According to revPBE, CuSiO₃·H₂O (No. 148) has a spin magnetic moment μS on the copper atom of 0.60 Bohr magnetons. At the optB86b-vdW level, In₃Ru (No. 136) shows an enthalpy of formation of -0.1 eV atom⁻¹.